First-principles data

Crystal; Symmetry; Case; Functional; Remark; Result
ZnSiO3; C2/m; -; GGA-PBEsol; doubtful; harmonic average of the effective mass of holes over crystal directions 1.174 m_e
As4 Mg3 Pd3; P-43m; -; GGA-PBE; doubtful; D(E) averaged from about 0.2 eV below to about 0.2 eV above E_F 0.560 states/eV per atom
spinel Co₃O₄; -; at 3 GPa; mBJ; -; net magnetic moment μ 1.11 μB per atom
ScRuP; P-62m; -; GGA-PBE; -; D(E) averaged from about 0.2 eV below to about 0.2 eV above E_F 0.326 states/eV per atom